When Rb<sub>2</sub>W<sub>3</sub>Mo<sub>3</sub>Te<sub>6</sub> (#174) is calculated with r2SCAN, the ΔH<sub>f</sub> is -0.51 eV/atom.
We ran r2SCAN+rVV10 on BiThTe<sub>2</sub> (#12) and found that its ΔH<sub>f</sub> is -0.92 eV/atom.
When Hf<sub>4</sub>CoP (#43) is calculated with r2SCAN, the ΔH<sub>f</sub> is -0.64 eV/atom.
When MoAl3 (Immm) (no spin) is calculated with r2SCAN, the ΔH<sub>f</sub> is -0.29 eV/atom.
When CuBe<sub>2</sub>BS<sub>4</sub> (#31) is calculated with PBE, the ΔH<sub>f</sub> is -0.71 eV/atom.
When inverse perovskite Eu<sub>3</sub>PbO is calculated with r2SCAN, the ΔH<sub>f</sub> is -1.69 eV/atom.
We ran r2SCAN on AlBO<sub>3</sub> (#9) and found that its ΔH<sub>f</sub> is -2.85 eV/atom.
We ran r2SCAN+rVV10 on RbMn<sub>2</sub>AlO<sub>6</sub> (#1) and found that its ΔH<sub>f</sub> is -2.43 eV/atom.
We ran r2SCAN on Ac3NiAs6 (P21/m) and found that its ΔH<sub>f</sub> is -1.02 eV/atom.
When K<sub>3</sub>TaO<sub>2</sub>F<sub>4</sub> (#44) is calculated with r2SCAN+rVV10, the ΔH<sub>f</sub> is -3.10 eV/atom.
When Li4Fe3MoO8 (R3m) is calculated with HSE06, the ΔH<sub>f</sub> is -1.90 eV/atom.
When CaCO<sub>3</sub> (#154) is calculated with r2SCAN, the ΔH<sub>f</sub> is -2.42 eV/atom. As measured, CaCO3 (calcite, R-3c) has a formation enthalpy of -1206.9 kJ/mol (298 K).